PET-OMat-S (machine-learned potential) gives intermetallic Ti<sub>3</sub>Nb<sub>2</sub>Ru<sub>5</sub> [P4/mmm, #123] a ΔH<sub>f</sub> of -0.52 eV atom⁻¹.